the gas-phase dissociation Ni(CO)2(NCMe) → Ni(CO)2 + MeCN (NCMe: acetonitrile) was studied in r2SCAN-D4//ωB97X-D3(BJ) (remark: not checked against measurements), where its bond dissociation energy at 0 K equals 1.24 eV.
the gas-phase dissociation Ta(OMe)2 → Ta(OMe) + OCH3 was studied in CCSD(T)//ωB97X-D3(BJ) (remark: not checked against measurements; a ground state's spin is unsure; spin-contaminated), where its bond dissociation energy at 0 K equals 5.47 eV.